Calculations on RuNiAgAl2 [I4mm] (+1.5% biaxial strain in the (001) plane) with PBEsol yield a basal-plane resistivity due to electron-phonon scattering at 300 K of 10.66 μΩ cm, a c-axis ρe-ph at 300 K of 14.05 μΩ cm, an electron-phonon coupling constant λ of 0.224 and an electronic mean free path ℓ at 300 K of 10.97 nm.